Computed values

formula & space group & method & result & expt. \\
\hline
NbLaBa$_2$O$_6$ & C2/m & GGA-PBE & density 6.09 g/cm³; energy above competing phases 6 meV/atom; cohesive energy 6.39 eV/atom & - \\
UGdK$_2$O$_6$ & Fm$\bar{3}$m & r2SCAN+U & density 5.88 g/cm³; energy above competing phases 96 meV/atom; states at Fermi level 0.43 per eV per atom & - \\
BaAuGe2Si & I4mm & r²SCAN & density 7.71 g/cm³; cohesive energy 4.03 eV/atom; states at Fermi level 0.23 per eV per atom & - \\
Ti$_2$MnBr$_6$ & C2/m & r2SCAN+U+rVV10 & density 4.30 g/cm³; energy above competing phases -1 meV/atom & - \\
ordered Rb$_{0.5}$K$_{0.5}$MnAs & P4mm & r²SCAN & density 4.10 g/cm³; cohesive energy 2.97 eV/atom & - \\
HgBr$_2$ (mercuric bromide) & C2/m & r2SCAN+D4 & density 6.06 g/cm³; energy above competing phases -133 meV/atom & HgBr2 (rhombic, Cmc21): density = 6.05 g/cm³ \\
CuRh$_3$LaSi & P$\bar{6}$m2 & r²SCAN & density 9.00 g/cm³; energy above competing phases 34 meV/atom; cohesive energy 5.52 eV/atom; states at Fermi level 0.54 per eV per atom & - \\
Gd2CdSb4 & P-4m2 & r²SCAN & density 7.62 g/cm³; energy above competing phases 34 meV/atom; cohesive energy 3.53 eV/atom; states at Fermi level 0.30 per eV per atom & - \\
Mn$_{16}$Ge$_9$ & I4/mmm & r²SCAN & density 5.86 g/cm³; energy above competing phases 105 meV/atom; cohesive energy 3.55 eV/atom; states at Fermi level 0.32 per eV per atom & - \\
AlIn$_2$NaF$_6$ & Fm$\bar{3}$m & GGA-PBEsol & density 4.59 g/cm³ & - \\
K$_3$PO$_4$ (tripotassium phosphate) & Pmn2$_1$ & GGA-PBE & density 2.27 g/cm³; energy above competing phases 44 meV/atom; cohesive energy 4.46 eV/atom & K3PO4 (Pnma): density = 2.56 g/cm³ (298 K) \\
Ti$_5$SiAs$_2$ & I4/mcm & GGA-PBEsol & density 5.79 g/cm³; states at Fermi level 0.87 per eV per atom & - \\
Ba$_2$PN$_3$ & Cmcm & r²SCAN & density 5.58 g/cm³; cohesive energy 4.65 eV/atom & - \\
Fe3Ru2F15 & P-1 & r2SCAN+rVV10 & density 4.60 g/cm³; energy above competing phases 31 meV/atom; cohesive energy 4.37 eV/atom; states at Fermi level 0.19 per eV per atom & - \\
Ce3V2N7 & I4/mmm & r²SCAN & density 7.20 g/cm³; energy above competing phases 57 meV/atom; cohesive energy 5.96 eV/atom; states at Fermi level 0.29 per eV per atom & - \\
NbSe2F2 & C2/m & vdW-DF-cx & density 4.80 g/cm³; energy above competing phases 126 meV/atom & - \\
Mg7Ag & P-6m2 & r²SCAN & density 2.73 g/cm³; energy above competing phases 29 meV/atom; cohesive energy 1.90 eV/atom; states at Fermi level 0.32 per eV per atom & - \\
CoIn2VO6 & Pc & r2SCAN+U & density 6.65 g/cm³; energy above competing phases 75 meV/atom & - \\
AcCa$_2$P$_2$ & I4/mmm & r²SCAN & density 4.40 g/cm³; energy above competing phases 50 meV/atom; cohesive energy 4.22 eV/atom; states at Fermi level 0.22 per eV per atom & - \\
ZrIBr & Pmma & r2SCAN+D4 & density 5.76 g/cm³; energy above competing phases 24 meV/atom & - \\
ZrCl (zirconium monochloride) & R$\bar{3}$m & DFT-LDA & density 4.93 g/cm³; states at Fermi level 0.32 per eV per atom & - \\
SrPa2O6 & P63/mcm & r²SCAN & density 6.74 g/cm³; cohesive energy 7.17 eV/atom & - \\
Sr3BN3 & P4/mmm & r²SCAN & density 4.27 g/cm³; energy above competing phases -43 meV/atom; cohesive energy 4.82 eV/atom & - \\
CuS (copper(II) sulfide) & Pm$\bar{3}$m & GGA-PBE & density 5.53 g/cm³; energy above competing phases 589 meV/atom; cohesive energy 2.90 eV/atom; states at Fermi level 0.74 per eV per atom & CuS (P63/mmc): cohesive energy = 670.2 kJ/mol (standard enthalpy of atomisation at 298 K); CuS (hexagonal, P63/mmc): density = 4.68 g/cm³ (293 K) \\